First-principles data

At the r²SCAN+rVV10 level, the etch step Cl2(g) → Cl (on a further Si) + Cl (on a further Si), with the surface's Si-Si parted (the first reaction of Cl2 near the Si-Si back bond of (*Si)SiF3; once the site has reacted with 2 F2) on Si(100)-(2×1), with one F on each dimer atom (1.18 nm² cell) (remark: not checked against measurements) shows an adsorption energy of the pre-reaction complex (negative if exothermic) of -0.25 eV and a ΔE (separated reactants → product) of -3.81 eV.